First-principles data

compound	space group	system	method	result
Sn2Ge3Te5	C2/m	+0.5% biaxial strain in the (001) plane	MACE-MPA-0 (machine-learned potential)	strain energy E<sub>s</sub> 0.352 meV atom⁻¹; half-trace of the in-plane stress tensor (compression negative) 0.386 GPa
Mn2Nb4Si3Ge2	Ibam	-	PBE	magnetic moment 0.00 Bohr magnetons per atom
LiScHfZrO<sub>6</sub>	I-4, #82	-	SevenNet-l3i5 (machine-learned potential)	wavenumber of the lowest-lying optical phonon at the Brillouin zone centre (negative if imaginary) -237.2 cm-1
Ni<sub>3</sub>Cu<sub>3</sub>InBi	Pm, #6	+0.5% (001) biaxial strain	PBEsol	average volume per atom 13.7 Å3/atom